{"compound": "CoZnSn", "space_group": "Cmcm", "method": "r2SCAN", "shear modulus [GPa]": 65.9, "Young's modulus [GPa]": 165, "Poisson ratio": 0.25, "density [g/cm³]": 8.79, "hydrostatic bulk modulus [GPa]": 110, "universal anisotropy index": 0.50}
{"compound": "LaMnRuC2", "space_group": "I-4m2", "system": "99Ru Mössbauer effect", "method": "r2SCAN", "isomer shift against Ru metal (Ru) [mm/s]": -0.08, "quadrupole coupling (Ru) [mm/s]": 0.45, "field gradient Vzz (Ru) [×10²¹ V/m²]": 5.79, "field gradient's asymmetry (Ru)": 0.00}
{"compound": "Ni5Pt6Zn", "space_group": "Immm", "method": "r2SCAN", "electrons per atom (filled shells, Ni 3d)": 8.7, "band centre from the Fermi level (filled shells, Ni 3d) [eV]": -2.05, "electrons per atom (filled shells, Pt 5d)": 9.1, "band centre from the Fermi level (filled shells, Pt 5d) [eV]": -3.63, "electrons per atom (filled shells, Zn 3d)": 10, "band centre from the Fermi level (filled shells, Zn 3d) [eV]": -7.30}
{"compound": "K2CePuS4", "space_group": "P2/m", "method": "r²SCAN+rVV10", "formation energy [eV/atom]": -2.06}
{"compound": "SrBiMnSbO6", "space_group": "Pc", "method": "r²SCAN+U", "bulk modulus [GPa]": 114}
{"compound": "Rb2CrCl5·H2O", "space_group": "Pnma", "method": "HSE06", "calculated least direct gap [eV]": 4.24}
{"compound": "C14H10O6U", "space_group": "C2/m", "method": "r²SCAN+rVV10", "energy above hull [meV/atom]": 181, "cohesive energy [eV/atom]": 5.59, "density [g/cm³]": 2.60, "formation energy with spin-orbit coupling [eV/atom]": -0.615}
{"compound": "Tl3ErBi2Se6", "space_group": "C2/m", "method": "r²SCAN+rVV10", "hole mass (at 6° from the normal to the ab plane) [m_e]": 0.48, "hole mass (at 6° from a) [m_e]": 1.0, "hole mass (along b) [m_e]": 1.2}